{"compound": "octafluorocyclobutane adsorbed on a free monolayer of WSe2", "system": "adsorbed as the whole molecule, 0.66 per square nanometre", "method": "r2SCAN+rVV10", "shortest nonbonded F···Se distance between adsorbate F and surface Se [Å]": 3.35}
{"compound": "Mn_Hf in free-standing monolayer 1T-HfSe2", "method": "dielectric-dependent range-separated hybrid r2SCAN", "remark": "such values missed their lab check", "charge-state transition level (0/-) referenced to the VBM [eV]": 0.87, "charge-state transition level (0/-) under the CBM [eV]": 1.18, "(0/-1) charge transition level relative to the vacuum level [eV]": -5.62, "charge-state transition level (-/2-) referenced to the VBM [eV]": 1.42, "charge-state transition level (-/2-) under the CBM [eV]": 0.64, "(-1/-2) charge transition level relative to the vacuum level [eV]": -5.08}